{"compound": "rhombohedral SrIr2CuGa4", "space_group": "R-3m, rhombohedral", "method": "BEEF-vdW", "remark": "doubtful: it includes the strain energy of another functional's geometry", "formation energy per atom [eV per atom]": -0.4}
{"compound": "tetragonal V5W4Ru(1 0 1) surface", "space_group": "P4/mmm, tetragonal", "system": "8.9 Å thick film", "method": "DFT (r2SCAN)", "WF [eV]": 3.8}
{"compound": "orthorhombic BiSb3Te6", "space_group": "Imm2, orthorhombic", "method": "PET-OMAD-S (machine-learned potential)", "cell volume per atom [Å3/atom]": 31}
{"compound": "tetragonal Mg2CuGaSe4", "space_group": "I-42m, tetragonal", "system": "As_Se, substituted fraction x = 1/20", "method": "DFT (PBEsol)", "energy of substitution [eV]": 2.0}